Relaxed structures from a DFT study of Re on W's site next to interstitial H in WSe2 (P63/mmc); 2H polytype, at the measured lattice

They can include metastable forms, forms that only their symmetry keeps from distorting, and reference structures, such as a clean host or a free molecule. Many lattices were held, and may come from another functional. Learned potentials proposed many of the starting structures, and made any amorphous part.

A supercell with the defect (1 H, 1 Re, 48 Se and 23 W atoms), relaxed in r2SCAN:
73
Lattice="-9.846 5.6846 0 -9.846 -5.6846 0 3.282 0 12.96" pbc="T T T"
Se -14.768 0.833 1.521
Se -4.917 1.055 1.454
Se -8.206 -4.74 1.554
Se -13.092 -1.901 1.582
Se -9.813 -1.898 1.566
Se -6.473 -1.886 1.642
Se -3.361 -1.896 1.639
Se -11.471 0.944 1.558
Se -8.194 0.943 1.581
Se -1.645 0.947 1.585
Se -9.871 3.79 1.57
Se -6.587 3.778 1.581
W -6.529 -3.904 3.241
W -9.819 -3.783 3.24
H -4.916 -3.076 3.24
W -14.764 -0.99 3.24
W -8.188 -0.953 3.24
W -1.656 -0.952 3.24
W -11.444 -0.942 3.241
Re -4.912 -0.607 3.241
W -13.154 1.779 3.241
W -9.844 1.903 3.24
W -6.507 1.885 3.241
W -3.33 1.892 3.241
W -8.226 4.744 3.24
Se -6.474 -1.885 4.839
Se -3.361 -1.895 4.842
Se -8.206 -4.741 4.928
Se -13.092 -1.902 4.9
Se -9.812 -1.898 4.915
Se -11.469 0.944 4.923
Se -8.194 0.942 4.9
Se -1.644 0.947 4.895
Se -9.87 3.791 4.91
Se -6.587 3.777 4.9
Se -14.767 0.832 4.961
Se -4.917 1.055 5.028
Se -9.858 -3.785 8.051
Se -6.574 -3.783 8.053
Se -14.784 -0.946 8.057
Se -11.499 -0.942 8.053
Se -8.212 -0.94 8.051
Se -4.934 -0.941 8.052
Se -1.654 -0.941 8.05
Se -13.139 1.903 8.054
Se -9.858 1.901 8.054
Se -6.578 1.9 8.058
Se -3.291 1.902 8.057
Se -8.216 4.741 8.054
W -8.217 -4.733 9.717
W -13.141 -1.889 9.72
W -9.857 -1.889 9.715
W -6.574 -1.888 9.72
W -3.295 -1.887 9.719
W -14.782 0.952 9.72
W -11.499 0.952 9.72
W -8.219 0.953 9.722
W -4.937 0.952 9.719
W -1.652 0.952 9.721
W -9.861 3.796 9.719
W -6.579 3.793 9.724
Se -9.852 -3.781 11.382
Se -6.576 -3.785 11.385
Se -14.78 -0.941 11.388
Se -11.497 -0.945 11.384
Se -8.216 -0.943 11.385
Se -4.931 -0.94 11.389
Se -1.653 -0.941 11.387
Se -13.139 1.902 11.385
Se -9.858 1.904 11.387
Se -6.576 1.898 11.389
Se -3.295 1.901 11.384
Se -8.22 4.744 11.388

A supercell with the defect (1 H, 1 Re, 48 Se and 23 W atoms), relaxed in HSE06:
73
Lattice="-9.846 5.6846 0 -9.846 -5.6846 0 3.282 0 12.96" pbc="T T T"
Se -14.769 0.829 1.535
Se -4.917 1.069 1.482
Se -8.207 -4.743 1.568
Se -13.09 -1.895 1.591
Se -9.81 -1.9 1.58
Se -11.47 0.941 1.571
Se -8.194 0.942 1.595
Se -1.645 0.946 1.6
Se -9.875 3.788 1.584
Se -6.591 3.783 1.591
Se -6.465 -1.888 1.664
Se -3.37 -1.898 1.66
W -6.528 -3.91 3.243
W -9.821 -3.785 3.242
H -4.918 -3.072 3.242
W -14.764 -0.992 3.24
W -8.185 -0.953 3.241
W -1.659 -0.954 3.241
W -11.443 -0.944 3.241
Re -4.911 -0.604 3.243
W -13.156 1.773 3.242
W -9.846 1.901 3.241
W -6.52 1.899 3.242
W -3.319 1.908 3.242
W -8.23 4.742 3.241
Se -6.466 -1.887 4.821
Se -3.369 -1.898 4.824
Se -8.208 -4.744 4.916
Se -13.09 -1.895 4.891
Se -9.809 -1.899 4.903
Se -14.767 0.826 4.947
Se -11.469 0.942 4.911
Se -8.194 0.942 4.888
Se -1.646 0.946 4.883
Se -9.874 3.789 4.899
Se -6.59 3.783 4.89
Se -4.917 1.07 5.003
Se -9.858 -3.785 8.064
Se -6.573 -3.784 8.065
Se -14.783 -0.945 8.068
Se -11.498 -0.943 8.065
Se -8.212 -0.941 8.063
Se -4.933 -0.941 8.064
Se -1.653 -0.942 8.063
Se -13.139 1.902 8.066
Se -9.857 1.9 8.066
Se -6.578 1.9 8.068
Se -3.291 1.901 8.067
Se -8.217 4.741 8.066
W -8.217 -4.733 9.717
W -13.14 -1.89 9.719
W -9.856 -1.89 9.715
W -6.574 -1.889 9.719
W -3.294 -1.888 9.718
W -14.781 0.952 9.719
W -11.499 0.952 9.718
W -8.218 0.952 9.72
W -4.936 0.952 9.718
W -1.652 0.951 9.72
W -9.86 3.796 9.719
W -6.578 3.794 9.722
Se -9.853 -3.782 11.369
Se -6.575 -3.785 11.371
Se -14.78 -0.942 11.372
Se -11.496 -0.945 11.369
Se -8.215 -0.944 11.371
Se -4.931 -0.941 11.374
Se -1.653 -0.942 11.374
Se -13.138 1.902 11.372
Se -9.858 1.902 11.372
Se -6.575 1.898 11.374
Se -3.294 1.9 11.371
Se -8.219 4.744 11.374

A supercell with the defect (1 H, 1 Re, 48 Se and 23 W atoms), relaxed in PBEsol:
73
Lattice="-9.846 5.6846 0 -9.846 -5.6846 0 3.282 0 12.96" pbc="T T T"
Se -4.912 1.051 1.441
Se -8.203 -4.742 1.55
Se -14.766 0.834 1.519
Se -13.088 -1.904 1.579
Se -9.811 -1.899 1.561
Se -6.465 -1.885 1.645
Se -3.363 -1.896 1.64
Se -11.465 0.942 1.552
Se -8.19 0.942 1.576
Se -1.641 0.949 1.581
Se -9.866 3.79 1.566
Se -6.582 3.773 1.577
W -6.526 -3.907 3.242
W -9.814 -3.782 3.242
H -4.912 -3.034 3.24
W -14.76 -0.993 3.24
W -8.187 -0.951 3.241
W -1.651 -0.95 3.24
W -11.44 -0.942 3.241
Re -4.908 -0.607 3.241
W -13.148 1.774 3.24
W -9.84 1.904 3.24
W -6.499 1.876 3.24
W -3.33 1.885 3.241
W -8.221 4.743 3.24
Se -6.467 -1.884 4.838
Se -3.363 -1.897 4.84
Se -8.203 -4.744 4.934
Se -13.089 -1.905 4.902
Se -9.81 -1.898 4.921
Se -11.464 0.944 4.928
Se -8.191 0.942 4.905
Se -1.641 0.948 4.9
Se -9.866 3.791 4.914
Se -6.582 3.772 4.902
Se -14.764 0.833 4.963
Se -4.914 1.053 5.04
Se -9.861 -3.784 8.049
Se -11.503 -0.942 8.049
Se -8.216 -0.939 8.048
Se -4.938 -0.94 8.048
Se -1.658 -0.94 8.047
Se -8.22 4.742 8.05
Se -6.577 -3.783 8.05
Se -14.787 -0.944 8.052
Se -13.143 1.903 8.051
Se -9.861 1.901 8.05
Se -6.581 1.901 8.051
Se -3.294 1.902 8.051
W -8.221 -4.732 9.717
W -13.145 -1.888 9.72
W -9.861 -1.889 9.716
W -6.578 -1.888 9.721
W -3.299 -1.887 9.719
W -14.785 0.953 9.72
W -11.503 0.952 9.719
W -8.222 0.954 9.721
W -4.941 0.952 9.718
W -1.656 0.952 9.721
W -9.865 3.797 9.718
W -6.582 3.793 9.723
Se -9.857 -3.781 11.388
Se -6.58 -3.784 11.388
Se -14.785 -0.941 11.391
Se -11.501 -0.944 11.388
Se -8.22 -0.943 11.388
Se -4.936 -0.939 11.392
Se -1.657 -0.941 11.391
Se -13.142 1.903 11.389
Se -9.862 1.904 11.39
Se -6.579 1.899 11.392
Se -3.299 1.901 11.388
Se -8.224 4.744 11.39

A supercell with the defect (1 H, 1 Re, 48 Se and 23 W atoms), relaxed in RPBE:
73
Lattice="-9.846 5.6846 0 -9.846 -5.6846 0 3.282 0 12.96" pbc="T T T"
Se -4.916 1.048 1.419
Se -8.207 -4.738 1.528
Se -9.815 -1.894 1.541
Se -14.769 0.84 1.498
Se -11.468 0.948 1.531
Se -9.869 3.795 1.546
Se -13.093 -1.902 1.559
Se -6.478 -1.883 1.618
Se -3.361 -1.893 1.614
Se -8.196 0.947 1.556
Se -1.644 0.952 1.56
Se -6.586 3.775 1.558
W -6.533 -3.9 3.24
W -9.818 -3.778 3.241
H -4.915 -3.035 3.238
W -14.764 -0.988 3.239
W -11.444 -0.937 3.241
W -8.192 -0.947 3.24
W -1.653 -0.946 3.239
Re -4.914 -0.609 3.239
W -13.148 1.783 3.24
W -9.844 1.909 3.241
W -6.501 1.877 3.24
W -3.335 1.885 3.24
W -8.224 4.747 3.24
Se -13.094 -1.903 4.921
Se -9.815 -1.894 4.94
Se -6.477 -1.883 4.861
Se -3.361 -1.893 4.864
Se -11.468 0.949 4.949
Se -8.196 0.947 4.926
Se -1.644 0.952 4.92
Se -9.869 3.797 4.935
Se -6.585 3.775 4.921
Se -8.206 -4.739 4.952
Se -14.768 0.839 4.981
Se -4.917 1.048 5.06
Se -9.857 -3.788 8.03
Se -6.573 -3.786 8.03
Se -14.783 -0.948 8.034
Se -11.499 -0.945 8.029
Se -8.212 -0.943 8.028
Se -4.934 -0.944 8.03
Se -1.655 -0.945 8.027
Se -13.138 1.9 8.03
Se -9.857 1.898 8.032
Se -6.578 1.898 8.033
Se -3.29 1.899 8.032
Se -8.216 4.738 8.03
W -8.217 -4.736 9.718
W -13.141 -1.892 9.72
W -9.857 -1.891 9.716
W -6.575 -1.891 9.721
W -3.295 -1.89 9.72
W -11.5 0.949 9.72
W -8.218 0.949 9.723
W -4.938 0.949 9.719
W -1.653 0.948 9.722
W -14.781 0.95 9.721
W -9.862 3.794 9.719
W -6.58 3.79 9.724
Se -9.853 -3.785 11.406
Se -6.575 -3.787 11.409
Se -14.78 -0.944 11.411
Se -11.496 -0.948 11.409
Se -8.216 -0.947 11.409
Se -4.931 -0.943 11.413
Se -1.652 -0.944 11.412
Se -13.137 1.9 11.41
Se -9.858 1.901 11.411
Se -6.574 1.896 11.413
Se -3.295 1.898 11.407
Se -8.22 4.74 11.414
